Calculated properties

PET-OMat-S (machine-learned potential) predicts that CdPt5P (space group P4/mmm) has a formation energy of -0.35 eV per atom.

r²SCAN-L gives Sc4InGaC2 (space group P-6m2) a formation energy of -0.66 eV per atom.

PBEsol gives orthorhombic MoCoRh5Ga (space group Pmmm, No. 47) a formation energy of -0.28 eV per atom.

PBEsol gives rhombohedral La5C (space group R-3m, No. 166) a formation energy of -0.04 eV per atom.

PBEsol predicts that cubic ordered Mg0.25Cd0.75O (space group P-43m, No. 215) has a formation energy of -1.43 eV per atom.

MS-B86bl predicts that Zr4AuInN2 (space group P-6m2) has a formation energy of -1.10 eV per atom.

SCAN predicts that tetragonal NbNi2Ga (space group P4/mmm, No. 123) has a formation energy of -0.31 eV per atom.

PBEsol gives WPtS3Te (space group P3m1) (remark: doubtful: it includes the strain energy of another functional's geometry) a formation energy of -0.35 eV per atom.

AM05 gives tetragonal ordered W0.5Mo0.5Pt (space group I4/mmm, No. 139) (remark: doubtful: it includes the strain energy of another functional's geometry) a formation energy of -0.25 eV per atom.

PBEsol predicts that hexagonal CaPt2Zn3 (space group P6/mmm, No. 191) has a formation energy of -0.63 eV per atom.

PBEsol gives orthorhombic ordered CuTe0.5S0.5 (space group Cmc2_1, No. 36) a formation energy of -0.03 eV per atom.

r2SCAN gives BaVF6 (space group R-3m) a formation energy of -3.63 eV per atom.

r²SCAN+D3(BJ)-ATM predicts that Ca2Pt5AuAl4 (space group Cmmm) has a formation energy of -1.03 eV per atom.

r²SCAN+rVV10 gives PtNiB2 (space group Pmn21) a formation energy of -0.08 eV per atom.

PBEsol predicts that tetragonal CuHg2AlTe4 (space group I-4, No. 82) has a formation energy of -0.22 eV per atom.

SG4 predicts that tetragonal ordered In0.5Al0.5Te (space group I4/mcm, No. 140) has a formation energy of -0.31 eV per atom.